Formula; Space group; Functional; Remark; Relative energy vs. the I4/mmm polymorph [meV atom⁻¹]
tetragonal TaZnAl2; P4/mmm; DFT-LDA; doubtful: it includes the strain energy of another functional's geometry; 15.52
rock-salt SnSe; -; DFT-LDA; -; -60.85
CaC2-II; C2/c; GGA-PBEsol; -; -5.13
Mg2ZrCu; Cmcm; HSE; doubtful: it includes the strain energy of another functional's geometry; 87.47